First-principles data

When orthorhombic Zr$_3$N$_2$ (space group Immm, no. 71) is calculated with LDA, the near-Fermi-level density of states (DOS, window half-width ≈ 0.4 eV) is 0.435 states/eV per atom.
We ran HSE06 on Co-site Ir (Ir$_{\mathrm{Co}}$) (next to 9 Co and 3 Mo) in trigonal MoRu$_6$Co$_3$ (space group P3m1, no. 156) (16.7% Ir substitution) (remark: doubtful: the cell isn't fully relaxed) and found that its near-Fermi-level density of states (DOS, window half-width ≈ 0.4 eV) is 0.583 states/eV per atom, its spin polarization P close to the Fermi level is -2.60 %, its net spin magnetic moment per cell is 11.68 μB and its max. atomic spin moment m$_s$ is 2.320 μB.
We ran r²SCAN on a neutral Fe vacancy (site 3 of 6) in Fe14CoGe (space group Cmmm) (32-atom cell) and found that its near-Fermi-level density of states (DOS, window half-width ≈ 0.4 eV) is 0.582 states/eV per atom, its spin polarization P close to the Fermi level is -44.91 %, its net spin magnetic moment per cell is 75.54 μB and its max. atomic spin moment m$_s$ is 2.955 μB.
When tetragonal La$_4$CuZn (space group P4/mmm, no. 123) is calculated with r²SCAN, the near-Fermi-level density of states (DOS, window half-width ≈ 0.4 eV) is 1.213 states/eV per atom.
We ran PBEsol on Al-site Ge (Ge$_{\mathrm{Al}}$) in tetragonal Ir$_3$RhAl$_4$ (space group I4/mmm, no. 139) (1 of 16 replaced) and found that its near-Fermi-level density of states (DOS, window half-width ≈ 0.4 eV) is 0.408 states/eV per atom.
We ran rev-vdW-DF2 on Ti-site vanadium in hexagonal TiMoSSe$_3$ (space group P-6m2, no. 187) (1 of 6 replaced) and found that its near-Fermi-level density of states (DOS, window half-width ≈ 0.4 eV) is 0.384 states/eV per atom, its spin polarization P close to the Fermi level is 10.30 %, its net spin magnetic moment per cell is 1.187 μB and its max. atomic spin moment m$_s$ is 0.721 μB.
We ran OFR2 on a neutral N vacancy (next to 3 Al and 1 Nb) in Nb3AlC2N2 (space group P3m1) (32-atom cell) and found that its near-Fermi-level density of states (DOS, window half-width ≈ 0.4 eV) is 0.492 states/eV per atom.
When a neutral Co-on-Na antisite in Na2CoSe2 (space group Ibam) (30-atom cell) is calculated with r²SCAN (remark: not the ground state), the near-Fermi-level density of states (DOS, window half-width ≈ 0.4 eV) is 0.206 states/eV per atom, the spin polarization P close to the Fermi level is -50.46 %, the net spin magnetic moment per cell is 20 μB and the max. atomic spin moment m$_s$ is 2.312 μB.
We ran r2SCAN+SOC on a neutral Be vacancy (V$_{\mathrm{Be}}$) (10-fold site) in rhombohedral Be$_{17}$Hf$_2$ (space group R-3m, no. 166) (cell size N$_{atoms}$ = 38) and found that its near-Fermi-level density of states (DOS, window half-width ≈ 0.4 eV) is 0.172 states/eV per atom.
When Nb-site Hf (Hf$_{\mathrm{Nb}}$) (site 3 of 6) in monoclinic Nb$_2$AsP (space group Cm, no. 8) (5.56% Hf substitution) is calculated with LAK (remark: doubtful: the k-mesh, or the interpolation on it, may be too coarse), the near-Fermi-level density of states (DOS, window half-width ≈ 0.4 eV) is 0.289 states/eV per atom.
We ran r2SCAN+D3(BJ) on I substituting for Se (next to 1 Sn and 2 V) in VSnS2Se2 (space group Cm) (1 in 12) and found that its near-Fermi-level density of states (DOS, window half-width ≈ 0.4 eV) is 0.314 states/eV per atom, its spin polarization P close to the Fermi level is 72.20 %, its net spin magnetic moment per cell is 6.927 μB and its max. atomic spin moment m$_s$ is 1.497 μB.
We ran PBEsol on Si-site Ge (Ge$_{\mathrm{Si}}$) in hexagonal Hf$_6$NiSi$_2$ (space group P-62m, no. 189) (1 of 6 replaced) and found that its near-Fermi-level density of states (DOS, window half-width ≈ 0.4 eV) is 0.860 states/eV per atom.
We ran r2SCAN+SOC on tetragonal Co$_2$HfSi$_2$ (space group I4/mmm, no. 139) and found that its near-Fermi-level density of states (DOS, window half-width ≈ 0.4 eV) is 0.474 states/eV per atom.
When tetragonal Fe$_2$PdB$_2$ (space group P4/mbm, no. 127) is calculated with LDA, the near-Fermi-level density of states (DOS, window half-width ≈ 0.4 eV) is 0.782 states/eV per atom, the spin polarization P close to the Fermi level is -28.27 % and the max. atomic spin moment m$_s$ is 1.841 μB.
We ran r2SCAN+SOC on Ta6Ru5Rh (space group C2/m) and found that its near-Fermi-level density of states (DOS, window half-width ≈ 0.4 eV) is 0.597 states/eV per atom.
We ran PBEsol on Nb5Pd4As4 (space group I4/m) and found that its near-Fermi-level density of states (DOS, window half-width ≈ 0.4 eV) is 0.508 states/eV per atom.